1. SrCaAuAl (Amm2): r²SCAN density of states at the Fermi level 0.80 per eV per atom
2. orthorhombic TiNb12Al3 (Pmmm, #47): r²SCAN mean Bader effective charge QB of Ti 0.86 e, mean Bader effective charge QB of Nb 0.00 e, mean Bader effective charge QB of Al -0.29 e
3. CrBON (Pmc21): r2SCAN shifted to the HSE06 gap zero-frequency electronic refractive index 2.74, high-frequency dielectric constant 7.51, index of refraction at 589 nm 3.10, optical anisotropy Δn in the long-wavelength limit 0.276, birefringence (λ = 589 nm) 0.452, lowest photon energy with direct absorption coefficient α_dir ≥ 1 μm⁻¹ 2.43 eV
4. orthorhombic La2GaP (Cmcm, #63): r2SCAN+rVV10 elastic stiffness C11 107 GPa, elastic stiffness C12 47.5 GPa, elastic stiffness C13 47.3 GPa, elastic stiffness C22 95.0 GPa, elastic stiffness C23 33.9 GPa, elastic stiffness C33 118 GPa
5. C15 LuFe2: r²SCAN average QTAIM atomic volume of Lu 14.6 Å³, average QTAIM atomic volume of Fe 16.2 Å³
6. Ce3Au3Bi4 (I-43d): r2SCAN+rVV10 principal component of the electric field gradient at the bismuth site -47.1 ×10²¹ V/m², EFG asymmetry (Bi) 0.00, Bi NQCC (absolute value) 481 MHz, highest pure quadrupole resonance frequency of bismuth 80.1 MHz
7. triclinic Li2PuAlH8 (P-1, #2): r²SCAN abs(m_spin) on Pu (SOC) 4.10 Bohr magnetons
8. triclinic Pr(NO3)3·6H2O (P-1, #2): r2SCAN+rVV10 (remark: 4f levels left out) E_hull 0.0 meV/atom, density ρ 2.41 g/cm3